Computed values

* AlH(CH3) adsorbed on Al/Ir-terminated IrAl(110) precovered with 7.8 Cl per nm², 1.02 nm² cell: optB88-vdW//rev-vdW-DF2 (remark: the same calculation in rev-vdW-DF2 missed its lab check on clean surfaces; the layer rearranges into a higher form than its reference, and a lower one may exist; a bond is so stretched that an adsorbate may be little more than its pieces) change in adsorption energy relative to the clean surface (positive = weaker binding) 0.21 eV